IrAu2Zn5 (space group I4/mmm), (100) surface, 8.0 Å film / SOGGA / density of states within about 0.2 eV of the Fermi level 0.279 states/eV per atom
WRh$_3$ intermetallic (space group Pmmn), (100) face, 8.6 Å film / r²SCAN+SOC / density of states within about 0.2 eV of the Fermi level 1.051 states/eV per atom
ZrNbNiP (space group P21/m), (010) surface, 7.1 Å film / TM / density of states within about 0.2 eV of the Fermi level 0.991 states/eV per atom
In5P2Sb3 (space group Immm), (010) surface, 5.8 Å film / BEEF-vdW / density of states within about 0.2 eV of the Fermi level 0.616 states/eV per atom